DFT results

| Compound | Space group | Theory | Atomic volume [Å³ per atom] |
|---|---|---|---|
| Li₃O | Pmmn, no. 59 | r2SCAN meta-GGA | 11.6 |